Crystal, Symmetry, Functional, Remark, Result
TaWSi₂As₂, No. 99, PET-OMAD-S (machine-learned potential), without LO-TO splitting, top zone-centre optical mode 439 cm^-1
Cs₃PS₃, No. 160, hybrid DFT (HSE06), -, theoretical minimum direct band gap 3.457 eV